Computed values

a (110) superlattice of rock-salt MgO and BeO (4 and 2 cation planes in turn, stress-free, space group P21, pseudocubic axes a ≤ b) was studied in DFT (LDA) (remark: the same calculation in PBEsol on the r2SCAN+rVV10 structure missed its lab check), where its aa component of the electronic dielectric tensor equals 3.12, its high-frequency dielectric constant along b equals 3.06 and its optical dielectric constant along the c axis equals 3.10.

Within r2SCAN+rVV10, a free-standing ($\bar{1}$11) slab of monoclinic (P21/c) Hf$_{0.5}$Zr$_{0.5}$O$_2$ with 8 cation layers (Hf and Zr in alternate planes, with 4 × (O replaced by 2 F) on each face per 44 Å² cell) (remark: not checked against measurements) is found to have an interplanar spacing of cation planes 7 and 8, indexed from the surface with the higher vacuum energy level of 3.305 Å.

Within ωB97M-V//r2SCAN+rVV10, the reaction N-H* + HfCp(NMe2)3 → N-Hf(NMe2)3* + CpH (HfCp(NMe2)3 = (cyclopentadienyl)tris(dimethylamido)hafnium) on AlN(0001) with 75% of the surface Al atoms bearing NH$_2$ and 25% bearing NH$_3$ (1.00 nm² cell) (remark: not checked against measurements; other bonds change too; the polar slab has an unscreened field) is found to have a reaction energy from the separated reactants to the separated products of 0.56 eV.

Within HSE06-D3(BJ)//r2SCAN+rVV10 with a ωB97M-V cluster correction, the etch step (*O)2(*SiCl)SiCl + HCl(g) → (*O)(*SiCl)SiCl2 + *OH (HCl breaking the Si-O back bond; O inserted in two of its back bonds) on Si(100)-(2×1), with one Cl on each dimer atom (1.18 nm² cell) (remark: not checked against measurements) is found to have an adsorption energy of the pre-reaction complex (negative if exothermic) of -0.16 eV and an energy of the product state with respect to the non-interacting reactants of 0.36 eV.